Calculated properties

crystal & space group & case & functional & remark & Eb (positive if bound) [eV] \\
\hline
ruthenium & P63/mmc, No. 194 & interstitial-interstitial C–O complex, supercell of 96 sites, d(C–O) = 2.46 Å, 2 host neighbors in common, CN(C–Ru) = 6, CN(O–Ru) = 4 & PBEsol on rescaled r2SCAN geometries & not checked against measurements; may not be converged with the cell's size & -0.268 \\
copper & Fm-3m, No. 225 & Rh_Cu-N_i pair, 108-site supercell, pair separation 1.93 Å, 4 common host neighbors, N coordinated by 5 Cu & RPBE on rescaled r2SCAN geometries & not checked against measurements & 0.158 \\